An Ag_Ir center in cubic Nb6IrNi in Pm-3 (1 in every 4 substituted) was studied in PET-OMat-S (machine-learned potential), where its ΔE_sub equals 2.7 eV. a (10-10)-oriented trigonal CoAg surface in P-3m1 (7.0 Å thick film) was studied in PBEsol, where its surface energy γ equals 1.3 J m-2. A neutral v_N center in hexagonal TiMoCN in P6_3mc (32-atom supercell) was studied in r2SCAN, where its mean density of states in a window of roughly ±0.4 eV centred on E_F equals 0.367 states/eV per atom, its spin polarization near E_F equals 10.56 %, its total magnetization of the cell equals 8.356 μB and its maximum local spin moment equals 0.529 μB. a (100)-oriented orthorhombic NbVN2 surface in Imm2 (8.5 Å thick film) was studied in PBEsol, where its surface energy γ equals 3.2 J m-2. a (110)-oriented tetragonal TiRh8 surface in I4/mmm (17.1 Å thick film) was studied in PBEsol, where its electron work function equals 5.0 eV. Within r2SCAN+D3(BJ)-ATM, orthorhombic K2VCl3F in Immm (remark: not the ground state) is found to have a maximum local spin moment of 2.386 μB. Within r2SCAN, a neutral Bi-on-Cu antisite in Pd9Cu2Bi in P4/mmm (24-atom cell) is found to have a mean density of states in a window of roughly ±0.4 eV centred on E_F of 0.726 states/eV per atom. Within r2SCAN, the (110) surface of TaTcIrAl in F-43m (13.1 Å film) is found to have a mean density of states in a window of roughly ±0.2 eV centred on E_F of 0.366 states/eV per atom.